Computed values

compound & space group & case & theory & surface energy [J/m²] \\
\hline
BaScAgS2Se & Cmcm & (110) surface, 7.7 Å film & r²SCAN+rVV10 & 0.61 \\
AuBi & Fm$\bar{3}$m, no. 225 & (110) surface plane, 18.6 Å slab & GGA-PBEsol & 0.63 \\